Simulation summary

At the PBE level, rhombohedral AsMn2SbO6 (R3m) shows a mass per unit volume of 5.066 g/cm3, an average distance from each atom to its closest neighbor of 1.926 Å, a lattice constant a of 5.592 Å, a lattice parameter c of 14.62 Å and a ⟨d_NN⟩ (As site, 6-fold coordination) of 2.414 Å.
According to PBEsol, rhombohedral HgSbS2 (R-3m) has an enthalpy of formation of -0.1 eV atom⁻¹.
According to PBE, rhombohedral ZnPbTe2 (R-3m) (at the lattice parameters of PbCdTe2) has a ⟨v_F⟩ of 4.871 10⁵ m/s.
At the PBE level, rhombohedral K3CO3F (R-3c) (+2% biaxial strain parallel to (10-10), zero out-of-plane strain) shows an E_strain of 2.202 meV atom⁻¹ and a mean in-plane stress (negative in compression) of 1.087 GPa.
At the PBEsol level, tetragonal In2MnSr (P4/nmm) shows a magnetic moment per atom of 0.0 μB per atom.
At the PBEsol level, γ-CuTi shows an electronic density of states near the Fermi level (within about 0.2 eV) of 0.625 states/eV per atom and a ⟨v_F⟩ of 3.766 10⁵ m/s.
At the HSE06@PBE level, a sheet of CdZnCl4 (+3.6% biaxial strain in its plane) shows a calculated energy gap of 5.1 eV.
According to PBEsol, trigonal In4N3As (P3m1) has a mass per unit volume of 6.609 g/cm3, an average distance from each atom to its closest neighbor of 2.218 Å, a lattice constant a of 3.673 Å, a lattice parameter c of 12.39 Å and a ⟨d_NN⟩ (N site, 4-fold coordination) of 2.196 Å.
According to r2SCAN+rVV10, cubic LuB6 (Pm-3m) has an electronic density of states near the Fermi level (within about 0.2 eV) of 0.113 states/eV per atom, a modulus of rigidity (Hill average) of 65.43 GPa, a VRH-averaged elastic modulus E of 175.3 GPa, a single-crystal elastic constant C11 of 468.1 GPa, a single-crystal elastic constant C12 of 39.30 GPa and a single-crystal elastic constant C44 of 20.83 GPa.
According to PBE, hexagonal VMoS4 (P-6m2) (remark: doubtful: it includes the strain energy of another functional's geometry) has an enthalpy of formation of -0.9 eV atom⁻¹.
As measured, Ta2O5 (orthorhombic) has a density of 8.27 g/cm³. At the PBE level, monoclinic Ta2O5 (C2/m) shows a lattice constant a of 8.678 Å, a b-axis lattice constant of 6.719 Å, a lattice parameter c of 5.959 Å, a mass per unit volume of 5.662 g/cm3, an average distance from each atom to its closest neighbor of 1.884 Å and an interaxial angle β in the conventional cell of 131.8 °.
According to PET-OMAD-S (machine-learned potential), orthorhombic AlIn4Sb5 (Imm2) (strained +1.12% in shear between [100] and [001]) has an E_strain of 0.375 meV atom⁻¹ and a σ_shear of 0.318 GPa.